Simulation summary

We ran r2SCAN molecular dynamics on the recoil ejection of HfCl from the surface of rearranged form of bare monoclinic HfO2(001), then modified (O replaced by 2 Cl: 2.8 per nm²) (kick along the outward normal to the group HfCl as a whole, which has 3 Hf-O and 1 Hf-Cl bonds to the surface and whose Hf lies 2.27 Å below the highest atom, 1.06 nm² cell at 0 K, one trajectory after a recoil of 12.06 eV, the departing fragment being the kicked atoms with any ligands that hung on them, less any that have broken away) (remark: may be off, as the trajectory didn't conserve energy well) and found that its μ of the departing fragment within its integration spheres at 238 fs is 0.00 μ_B.
We ran r2SCAN molecular dynamics on the recoil ejection of AlF from the surface of fluorinated α-Al2O3(0001) (5.1 terminal + 5.1 bridging F nm⁻²) (AlF (bridging ligands included) given a 33.07 eV kick normal to and out of the surface, 5 Al-O and 2 F-Al bonds to the surface, Al lying 3.24 Å below the top atom, 1.37 nm² lateral cell, 0 K, one MD run, desorbing fragment = kicked atoms with retained ligands, minus any fragments that broke loose) and found that its μ of the departing fragment within its integration spheres at 124.87 fs is 0.23 μ_B and its μ of the departing fragment within its integration spheres at 152.17 fs is 0.30 μ_B.